DFT results

According to DFT (PBEsol), CdSSeZn [P3m1] (-1.6% uniaxial deformation along [0001]) has a lattice constant a of 4.036 Å, a lattice constant c of 6.621 Å, a density of 5.134 g/cm³, a mean distance to the nearest neighbour of 2.435 Å, a shortest distance from Cd to its first shell of neighbours of 2.498 Å and a longest distance from Cd to its first shell of neighbours of 2.571 Å. According to r2SCAN+rVV10, Hf2SSe2Te [P3m1] (remark: doubtful) has a density of states within about 0.2 eV of the Fermi level of 0.120 states/eV per atom. At the DFT (r2SCAN) level, O6Se2Sn [Pa-3] (+1.5% uniaxial deformation along [001]) shows a density of 4.418 g/cm³, a mean distance to the nearest neighbour of 1.750 Å, a shortest distance from O to its first shell of neighbours of 1.712 Å, a longest distance from O to its first shell of neighbours of 1.714 Å and a mean transverse strain of -0.517 %. Experiment gives unstrained O6Se2Sn (α, cubic, Pa-3) a density of 4.534 g/cm³ (single crystal, calculated from X-ray cell). According to RPBE, B4Ga3InO12 [R32] (remark: doubtful: it includes the strain energy of another functional's geometry) has a formation energy of -1.9 eV per atom. At the PW91 level, FeIn4MnO8 [F-43m] (biaxially strained by +1% in the (001) plane) (remark: not the ground state) shows a largest spin moment on one atom of 4.572 μB. At the DFT (r2SCAN) level, AgIn [Pm] shows a lattice constant a of 5.474 Å, a lattice constant b of 4.698 Å, a lattice constant c of 8.405 Å, a density of 8.824 g/cm³, a mean distance to the nearest neighbour of 2.884 Å and a β of the conventional cell of 104.2 °. At the DFT (PBE) level, Ge3Ti [Pm-3n] shows a density of 6.357 g/cm³, a mean distance to the nearest neighbour of 2.665 Å, a lattice constant a of 5.178 Å and a mean distance from the Ti site to its 12 nearest neighbours of 2.895 Å. According to PET-MAD-S 1.6 (machine-learned potential), Ag2GaH8Y [I-4] has a bulk modulus of 50 GPa.